First-principles data

1. trigonal Ta2N(10-10)/orthorhombic GeAsSe(001): r2SCAN+rVV10 (remark: this method failed a lab check: work of separation) interface separation energy 2.15 J m-2
2. tetragonal NbP(103)/tetragonal NbAs(103): r2SCAN+rVV10 interface separation energy 2.60 J m-2, shortest nearest-neighbour distance across the interface 2.62 Å, Φ(film) − Φ(substrate) 0.0975 eV
3. Tb contact on SiGe(100): r2SCAN with HSE06 band edges (remark: 4f levels left out) n-type Schottky barrier 0.364 eV, p-type Schottky barrier 0.671 eV
4. Co/HfO2 interface: r2SCAN with HSE06 band edges (remark: a learned potential made the glass; doubtful) p-type Schottky barrier 3.58 eV
5. P63/mmc MoS2(0001) on P42/mnm SnO2(101): r2SCAN+rVV10 with HSE06 band edges valence band offset (film relative to the substrate) 2.31 eV, conduction band offset (film relative to the substrate) 0.905 eV
6. cubic Si(100)/orthorhombic Sr2Sn(001): r2SCAN+rVV10 interface separation energy 1.59 J m-2, shortest nearest-neighbour distance across the interface 2.66 Å, interface dipole 2.24 eV
7. tetragonal Zr4MnCu (P4/mcc, no. 124): DFT (r2SCAN) G 11 GPa, Young's modulus E 31 GPa
8. hexagonal C(0001)/orthorhombic LaBO3(100): r2SCAN+rVV10 shortest nearest-neighbour distance across the interface 2.91 Å, interface dipole -0.471 eV
9. YOF(0001) (rhombohedral oxyfluoride type) covered by Mo(110): r2SCAN+rVV10 (remark: this method failed a lab check: a work of adhesion's change between two substrates) work of interfacial separation per unit area 0.620 J m-2, work of adhesion (capped at twice the metal surface energy) 0.617 J m-2, Young contact angle θY 145 °
10. PbBi2Te4 on PtO2: HSE06 with r2SCAN's spin-orbit shift computed band gap of the bottom layer 3.43 eV
11. 1L-PtTe2/1L-MoSi2N4: r2SCAN+rVV10 with HSE06 band edges (remark: this method failed a lab check: barrier for holes) valence band offset (bottom layer relative to the top layer) -1.50 eV
12. tetragonal MnPt(110) on top of orthorhombic YCuS2(101): r2SCAN+rVV10 with HSE06 band edges (remark: this method failed a lab check: a barrier's change between two metals on one substrate) n-type Schottky barrier 1.09 eV, p-type Schottky barrier 1.56 eV